Computed values

Ra2LuIrO6 (space group #225) by r2SCAN → highest nuclear quadrupole resonance frequency of oxygen 1.49 MHz